Simulation summary

Task: estimate the LAK result for a V_O defect in the TiN(001)–a-HfO2–TiN(001) sandwich (2.2 Å from the outermost atomic plane of the electrode at interface 2, coordinated by 3 Hf and 1 Ti, 8.6×10¹³ cm⁻²) (remark: one site in one model; the defect moves or rebonds away from this site; not checked against measurements).
Answer: defect formation energy for electrons exchanged with the electrode Fermi level, with respect to O2 molecules 5.42 eV, O scavenging energy, site to electrode interstitial (negative if favorable) 7.33 eV, O scavenging energy, site to pre-existing electrode N vacancy (negative if favorable) 0.91 eV and O transfer energy from this site to the nearer interface (negative = favourable) 0.48 eV

Task: estimate the r2SCAN result for Al on N's site in a stack of orthorhombic Hf0.5Zr0.5O2 between TiN(111) electrodes with 5.6 more O per nm² (in the electrode's outer plane at interface 1, at a site bonded to 6 Ti, 6.3×10¹³ per cm²) (remark: one site in one model; the defect moves or rebonds away from this site; not checked against measurements).
Answer: formation energy at the electrode's Fermi level (against fcc Al and N2 molecules) 7.07 eV

Q: What does r2SCAN give for C on O's site in a stack of monoclinic HfO2(010) between W(110) electrodes with 5.6 more O per nm² (1.5 Å from the electrode's outer plane at interface 1, at a site bonded to 2 Hf + 2 W, 9.4×10¹³ per cm²) (remark: one site in one model; not checked against measurements)?
A: The defect formation energy at the Fermi energy of the electrode relative to graphite and O2 molecules is 4.55 eV.

Task: estimate the r2SCAN result for interstitial oxygen in a monoclinic ZrO2(010) stack between TiN(001) electrodes (at interface 1, 2.0 Å away from the last atomic plane of the electrode, 9.2×10¹³ cm⁻²) (remark: one site in one model; the defect moves or rebonds away from this site; not checked against measurements).
Answer: defect formation energy for electrons exchanged with the electrode Fermi level, with respect to O2 molecules -5.53 eV